Calculated properties

* α-Al₂O₃ (space group R3̄c, #167), complex of carbon incorporated on the aluminum sublattice and carbon incorporated on the aluminum sublattice, charge +3, spin 1/2, about C1 symmetry, nucleus: Al with 6 O at 1.83 to 2.00 Å, 1.89 Å from the atom with the most spin: PBEsol on HSE06 geometries aluminum-27 nuclear quadrupole coupling eQV_zz/h -1.93 MHz, spin-up minus spin-down electron count in the atom's Voronoi cell -0.005 electrons
* AlN, tin incorporated on the aluminum sublattice, charge 0, spin 1/2, about Cs symmetry, nucleus: Al with 4 N at 1.88 to 1.91 Å, 3.0 Å from the atom with the most spin, mean of 2 alike: r2SCAN on HSE06 geometries (remark: this charge is never the stable one) aluminum-27 nuclear quadrupole coupling eQV_zz/h -2.18 MHz, spin-up minus spin-down electron count in the atom's Voronoi cell 0.023 electrons